We ran rSCAN on Sc2TeN [#123] and found that its ΔE_f is -0.76 eV per atom.
We ran HSE on tin carbide (SnC) [#160] and found that its theoretical minimum direct band gap is 1.734 eV.
When CuNiLa2Ge2 [#187] (-1% biaxial strain in the (0001) plane) is calculated with GGA-PBEsol, the lattice strain Δd/d_0 of the (0001) planes is 0.931 %.
We ran r2SCAN+SOC on Hf6ZrTiN2 [P4/mmm] (P4/mmm order with 33% unlike pairs) (remark: doubtful: it includes the strain energy of another functional's geometry) and found that its energy relative to the Fm-3m ordering is -7.885 meV atom⁻¹.
We ran HSE on TlPd2La2 [#127] (remark: doubtful: it includes the strain energy of another functional's geometry) and found that its ΔE_f is -0.95 eV per atom.
When Au4Pt4Zr [#139] is calculated with PET-OMat-S (machine-learned potential), the lowest q = 0 optical phonon frequency ν_opt (minus sign if imaginary) is 75.44 cm-1.
We ran r²SCAN on HgZnSn2Sb4 [Ama2] and found that its energy relative to the I-4 ordering is 25.86 meV atom⁻¹.
We ran r²SCAN on Ca3V2O7 [I4/mmm] (on the lattice of Sr3V2O7) and found that its net magnetization is 0.17 μ_B/atom.
When Nb2Y2CSi2 [#12] (on the lattice of Y2Cr2CSi2) is calculated with r²SCAN, the average nearest-neighbor distance is 2.200 angstrom and the average first-shell bond length around the Nb site is 1.946 angstrom.
When Zn3CoLa [#221] (at 10 GPa) is calculated with mTASK, the net magnetization is 0.25 μ_B/atom.
When PtHfO4 [#109] is calculated with GGA-PBEsol, the directional harmonic mean hole mass ⟨1/m_h*⟩⁻¹ is 1.523 m₀, the Hill shear modulus is 81.80 GPa, the Young's modulus E in the Hill approximation is 220.3 GPa, the elastic stiffness coefficient c11 is 459.9 GPa and the elastic stiffness coefficient c12 is 25.17 GPa.
When CuCoP2O7 [C2] (at 16 GPa) is calculated with LDA+U, the highest spin magnetic moment among all atomic sites is 2.709 μ_B.